{"compound": "ZnSnO3 glass", "system": "reaction Zn-O + NH3 → Zn-NH2 + H-O of one molecule with one Zn-O bond, at one 2.09 Å bond picked as typical, with the attacked Zn bonded to 4 O, and the leaving O to 2 Sn and 1 Zn at angles of 95° and 140° to the bond, before the molecule comes", "method": "r2SCAN+rVV10", "remark": "a learned potential made the glass", "Bader charge on the attacked Zn atom [e]": 1.33, "net atomic charge of the leaving O from Bader analysis [e]": -1.29}